With r2SCAN, we obtain for an ordered Sn₀.₂Ge₀.₈S₀.₂Te₀.₈(112̄0) slab [R3m] (8.4 Å thick layer) an electron affinity χ of 3.98 eV.

Calculations on HfSnSe₂S₂ [Cm] with HSE06 (remark: doubtful: it includes the strain energy of another functional's geometry) yield a mixing energy relative to HfSnS₄ and HfSnSe₄ in the P3m1 structure of 4.042 meV per atom.

With HSE06, we obtain for InBiSc₂Te₆ [Pm] a computed band gap Eg of 0.32 eV.

With PBE, we obtain for a La₂ScAlO₆(112̄0) slab [R3̄] (8.4 Å thick layer) a γ_surf of 0.99 J m⁻².

Calculations on ZrAsBr [P3m1] with optB88-vdW yield an electron band mass of 1.00 m₀.

Measurements on Sr2MnO4 (I4/mmm) find a = 3.79, c = 12.43 Å (K2MgF4 type). With PBE, we obtain for Ruddlesden-Popper Sr₂MnO₄ (remark: not the ground state) a unit-cell parameter a of 3.836 Å, a c-axis lattice parameter of 12.55 Å, a crystal density of 5.289 g cm⁻³, a ⟨dNN⟩ of 2.100 Å and a minimum distance between any two atoms of 1.918 Å.

With PET-OMat-S (machine-learned potential), we obtain for Pb₂Si₂GeC₃ [Fmm2] (remark: doubtful: it relaxed to a cell whose proportions differ from the given one's by over 8%) an E_f of 0.74 eV atom⁻¹.

Calculations on ordered W₀.₅Mo₀.₅ [Pmmm] with SCAN yield a DOS within ~0.4 eV of EF of 0.481 states/eV per atom.

Calculations on a sheet of rhombohedral moly disulfide (4 layers thick) with HSE06@PBE (remark: doubtful: the step to a band edge, which was taken from another method's bands, may not hold here) yield a computed direct gap Eg,dir of 2.193 eV.

Calculations on ordered In₀.₅Ga₀.₅Se [R3m] with HSE06 yield a computed band gap Eg of 0.98 eV.

Calculations on the (100) surface of SrSi (strontium monosilicide) [Cmcm] (7.1 Å thick layer) with LDA yield a WF of 3.48 eV.

With LDA, we obtain for an ordered Y₂Se₀.₅S₀.₅Te₂(100) slab [Imm2] (4.4 Å thick layer) a WF of 5.18 eV.

Calculations on a SnZnSi₂O₆(001) slab [C2/c] (7.7 Å thick layer) with PBEsol yield a valence band maximum below the vacuum level of 6.37 eV.

With HSE06, we obtain for CaHfTe₃ [Pnma] a computed band gap Eg of 0.71 eV.

Calculations on a P-for-Si substitution (P_Si) (site 3 of 3) in Si₃C [Imm2] (1 of 24 replaced) with revPBE (remark: doubtful: it includes the strain energy of another functional's geometry) yield a substitutional energy of 0.95 eV.

With PBE, we obtain for a Cd-for-Bi substitution (Cd_Bi) in BiRuO₃ [R3c] (1 of 6 replaced) a DOS within ~0.4 eV of EF of 0.619 states/eV per atom.

Experiment gives GaP (sphalerite, F-43m) a formation enthalpy of -24.9 kcal/mol (298 K, from cell with black phosphorus, emf). With PBE, we obtain for wurtzite GaP [P63mc] an E_f of -0.42 eV atom⁻¹.

Calculations on an ordered Mg₀.₅Cd₀.₅Se(112̄0) slab [R3m] (10.8 Å thick layer) with HSE06@PBE yield a computed direct gap Eg,dir of 2.668 eV.

Calculations on CrMnAs₂ [Pmc2₁] with LDA (remark: doubtful) yield a DOS within ~0.2 eV of EF of 0.550 states/eV per atom and a spin polarisation in the vicinity of the Fermi level of -25.57 %.

With HSE03, we obtain for a neutral H vacancy (site 1 of 2) in CuH2AsO4 [Pna21] (32-atom cell) a computed width of the largest electronic gap close to EF of 1.244 eV, a computed energy separation between the highest filled and lowest empty states of 0.000 eV, a total magnetization of the cell of 1 Bohr magnetons and a largest local magnetic moment (spin contribution) of 0.471 Bohr magnetons.

Calculations on ordered Hf₀.₅Zr₀.₅STe [P3m1] with LDA (remark: doubtful: it includes the strain energy of another functional's geometry) yield an E_f of -1.27 eV atom⁻¹.

With LDA, we obtain for a Se-for-Cl substitution (Se_Cl) in MnCl₂ (manganous chloride) [C2/m] (1 of 24 replaced) a total magnetization of the cell of 0.997 Bohr magnetons and a largest local magnetic moment (spin contribution) of 4.355 Bohr magnetons.

In experiments on bulk PbTe (rocksalt, Fm-3m), the smallest direct gap is 0.32 eV (300 K, direct). Calculations on the (110) surface of PbTe [Fm-3m] (18.1 Å film) with r2SCAN+rVV10 yield a computed direct gap Eg,dir of 1.023 eV.

With GFN1-xTB (tight binding), we obtain for a Se-for-S substitution (Se_S) (site 1 of 4) in ordered W₀.₂₅Mo₀.₇₅S₂ [P6̄m2] (1 of 24 replaced) (remark: doubtful: it relaxed to a cell whose proportions differ from the given one's by over 8%) a computed width of the largest electronic gap close to EF of 0.636 eV and a computed energy separation between the highest filled and lowest empty states of 0.636 eV.

Calculations on a MnP-type palladium monosilicide(010) slab (10.4 Å thick layer) with PBE yield a DOS within ~0.2 eV of EF of 0.341 states/eV per atom.

Calculations on a Ni3Sn-type Ti₃In(0001) slab (7.1 Å thick layer) with r2SCAN (remark: doubtful: it includes the strain energy of another functional's geometry) yield a γ_surf of 1.91 J m⁻².

With PBEsol, we obtain for the (100) surface of CeNi2B2C [I4/mmm] (5.4 Å film) a spin polarisation in the vicinity of the Fermi level of 49.13 % and a largest local magnetic moment (spin contribution) of 0.670 Bohr magnetons.

With PET-OMAD-S (machine-learned potential), we obtain for the (112̄0) surface of LiBC (lithium borocarbide) [P6₃/mmc] (8.2 Å thick layer) a γ_surf of 2.97 J m⁻².

With PBE, we obtain for Ta2NbC3 [Immm] a volume of 11.2 Å^3/atom.

With PBE, we obtain for an ordered Ti₀.₅Zr₀.₅(100) slab [Pmmn] (10.7 Å thick layer) a DOS within ~0.2 eV of EF of 1.264 states/eV per atom.

With HSE06, we obtain for a (11-20) film of ordered Sc₀.₅Al₀.₅N (approximately 9 Å thick, {110} in cubic notation) a computed band gap Eg of 2.18 eV.

Calculations on an Al-for-Cr substitution (Al_Cr) in rutile chromium(IV) oxide (1 of 8 replaced) with LDA (remark: doubtful: it includes the strain energy of another functional's geometry) yield a substitutional energy of -1.84 eV.